Si(100)-(2×1), with one F on each dimer atom, one impact of a neutral 50 eV Ar atom, incident at 55° from the normal, on a line that passes 1.84 Å from F 1.5 Å above the top and 1.23 Å from F 1.5 Å above the top, slab at 0 K, depths below the host's highest atom, negative above it by r2SCAN molecular dynamics (remark: one trajectory, not a mean) -> kinetic energy of the projectile (at 421.3 fs) 0.74 eV